## ordered PtSe1.5Te0.5 (C2/m, #12)
rev-vdW-DF2 results
formation energy: -0.36 eV per atom

## (11-20) Ru surface (R-3m, #166), slab thickness = 5.4 Å
HSE06 results
computed band gap: 0.00 eV
experimental value: bulk Ru (hexagonal, P63/mmc): band gap 0 eV (a metal, no gap)

## Y2Co3Ge (P63/mmc), neutral Y vacancy, 36-atom cell
r2SCAN results
density of states within about 0.4 eV of the Fermi level: 0.598 states/eV per atom
spin polarisation near the Fermi level: -32.14 %
net spin moment of the cell: 20.48 μB
largest spin moment on one atom: 1.627 μB

## As2Se3 (C2/m, #12), boron-on-arsenic substitution (B_{As}) (6-fold site), substitution level 1/12
TM results
remark: doubtful: it includes the strain energy of another functional's geometry
substitution energy: 0.95 eV

## MoVS3Se (Pm, #6), two-dimensional (2D) nanosheet, 1L
r²SCAN+D3(BJ) results
density of states within about 0.2 eV of the Fermi level: 0.556 states/eV per atom

## (100) AlHfNbO6 surface (P42nm, #102), slab thickness = 9.3 Å
HISS+SOC results
ionization potential: 9.46 eV

## (010) Ca6O5F surface (C2/m, #12), slab thickness = 5.1 Å
r²SCAN+D3(BJ) results
work function: 2.38 eV

## TiCo (Cmcm), (001) surface, 4.0 Å film
r2SCAN results
density of states within about 0.2 eV of the Fermi level: 0.898 states/eV per atom

## Al3PAs2 (C2, #5), neutral vacancy on the phosphorus sublattice (V_{P}), 48-atom supercell
HSE06 results
computed widest gap near the Fermi level: 0.741 eV
computed gap between filled and empty levels: 0.515 eV
net spin moment of the cell: 1 μB
largest spin moment on one atom: 0.047 μB

## ordered Ga0.25Al0.75As (I-42m, #121), cadmium-on-aluminum substitution (Cd_{Al}) (site 1 of 2), substitution level 1/12
optB88-vdW results
remark: doubtful
net spin moment of the cell: 0.001 μB
largest spin moment on one atom: 0.000 μB

## NaLiSeO4 (I-4, #82), nitrogen-on-oxygen substitution (N_{O}), x_N = 25%
r²SCAN+rVV10 results
net spin moment of the cell: 1 μB
largest spin moment on one atom: 0.583 μB

## TaAsO5, (100)-oriented film, thickness ≈ 10 Å, indices referred to the ordered cell, Se substituted for the outermost O
r2SCAN results
electron affinity: 4.65 eV

## La4Pd4ZnSn3 (Pm, #6)
PBEsol results
density of states within about 0.4 eV of the Fermi level: 0.626 states/eV per atom
shear modulus (Hill average): 25.32 GPa
Young's modulus (Hill average): 69.10 GPa
highest zone-centre vibration of the computed cell: 176.8 cm⁻¹
energy of mixing from LaPdZn and LaPdSn in the Pnma structure: 10.38 meV/atom
Poisson's ratio (Hill average): 0.364

## ordered Sc0.5In0.375Al0.125N (R3m, #160), neutral vacancy on the indium sublattice (V_{In}) (site 1 of 3), 48-atom supercell
mBEEF results
remark: doubtful: the moment doesn't fit the electron count, so bands are partly filled on this k-mesh
net spin moment of the cell: 1.835 μB
largest spin moment on one atom: 0.400 μB

## body-centered cubic Na, neutral interstitial carbon (C_{i}), 32-atom supercell, referenced to the pure elements
r2SCAN results
formation energy: 3.65 eV

## roterbärite (CuPdBiSe3), (001) surface plane, slab thickness = 13.3 Å
HSE06 results
mean distance to the nearest neighbour: 2.452 Å
distance between the film's outermost nuclei: 11.42 Å
shortest distance between two atoms: 2.335 Å

## Ta5W2 (R-3m, #166), neutral tungsten antisite on the tantalum site (W_{Ta}) (next to 7 Ta and 1 W), supercell size: 28 atoms, chemical potential limit: W-rich
HSE06 results
remark: doubtful: it includes the strain energy of another functional's geometry
formation energy: -0.33 eV

## HfNbInC (P-3m1, #164), neutral vacancy on the carbon sublattice (V_{C}) (next to 6 Nb), 32-atom supercell, referenced to the pure elements
r2SCAN results
formation energy: 3.22 eV

## GaB2P2Sb (P3m1, #156)
LDA results
remark: doubtful: the gap is so narrow that the bands may be inverted
hole mass (harmonic mean over directions): 0.232 m_e

## D019 Ni3Al, neutral vacancy on the nickel sublattice (V_{Ni}), 24-atom supercell
LDA results
remark: doubtful
net spin moment of the cell: 2.232 μB

## TaW3S3Se5 (Pm, #6), neutral selenium antisite on the sulfur site (Se_{S}) (site 1 of 3), 24-atom supercell, referenced to the pure elements
r²SCAN+D3(BJ) results
formation energy: 0.57 eV

## (001) V5Se2S2 surface (C2/m, #12), slab thickness = 12.9 Å
r2SCAN results
density of states within about 0.2 eV of the Fermi level: 0.809 states/eV per atom

## MgGa2SiAs4 (I-42m), (100) surface, 14.4 Å film
r2SCAN results
work function: 4.34 eV

## Na2AgAsS4 (I-4, #82), neutral sulfur antisite on the silver site (S_{Ag}), 32-atom supercell, referenced to the pure elements
PBEsol results
formation energy: 1.11 eV

## Y2C3N6 (R-3c, #167)
B3LYP results
computed widest gap near the Fermi level: 5.545 eV
computed gap between filled and empty levels: 5.545 eV

## MgHfAs2 (R3m, #160)
PBEsol results
density of states within about 0.2 eV of the Fermi level: 0.235 states/eV per atom
mean Fermi velocity: 6.636 10⁵ m/s
shear modulus (Hill average): 27.72 GPa
Young's modulus (Hill average): 74.77 GPa
elastic constant C11: 144.6 GPa
elastic constant C12: 45.78 GPa

## Ta2V2CN3 (P3m1, #156), neutral carbon antisite on the nitrogen site (C_{N}) (site 1 of 3), 32-atom supercell, referenced to the pure elements
r2SCAN results
formation energy: 1.70 eV

## ordered Zr0.75Ti0.25S2 (R-3m, #166), two-dimensional (2D) nanosheet, 3L
rVV10 results
computed smallest direct gap: 0.605 eV

## Ba4PdAu (C2/c, #15)
SevenNet-l3i5 (machine-learned potential) results
bulk modulus: 36 GPa

## ordered Cd0.5Zn0.5SnO2 (Pm, #6), nitrogen-on-oxygen substitution (N_{O}) (next to 1 Cd and 3 Sn), substitution level 1/16
r²SCAN+D3(BJ) results
computed widest gap near the Fermi level: 0.353 eV
computed gap between filled and empty levels: 0.000 eV

## ordered Cd0.2Hg0.6Zn0.2S (Cm, #8), neutral mercury antisite on the sulfur site (Hg_{S}) (site 1 of 5), 30-atom supercell
r²SCAN+D3(BJ)-ATM results
computed widest gap near the Fermi level: 0.409 eV
computed gap between filled and empty levels: 0.000 eV

## BaNiO3 (P63mc, #186), silver-on-nickel substitution (Ag_{Ni}), substitution level 1/6
optB88-vdW results
net spin moment of the cell: 1 μB
largest spin moment on one atom: 0.285 μB